Simulation summary

Task: estimate the r²SCAN result for Be2CuNi2 in I4mm, #107.
Answer: ρ_calc 7.13 g/cc, cohesive energy 4.46 eV/atom and DOS at the Fermi level 0.287 per eV per atom

Q: What does isotropic Eliashberg theory in r2SCAN give for ZnPtGe in R-3m, #166?
A: The r2SCAN superconducting transition temperature from isotropic Eliashberg theory is 0.6 K.

Q: What does r²SCAN give for HoCuSnCl6 in P3 (remark: 4f moments left out)?
A: The net spin moment is 0.00 μB per atom.

Task: estimate the r2SCAN+rVV10 result for Li2SrCu2P2 in R-3m.
Answer: formation enthalpy -0.78 eV/atom

Q: What does r²SCAN give for AgPdMg in Cmmm, #65?
A: The formation enthalpy is -0.42 eV/atom.

Task: estimate the r²SCAN result for Cs2HfF6 in Fm-3m.
Answer: low-frequency dielectric constant 6.9

Task: estimate the phonons alone in r2SCAN, at 300 K result for B2 OsHf.
Answer: electronic mean free path ℓ at room temperature calculated with r²SCAN 81.7 nm

Task: estimate the r2SCAN+rVV10 result for H2Si2O in Pmmn, #59.
Answer: atomic volume 15.3 Å³ per atom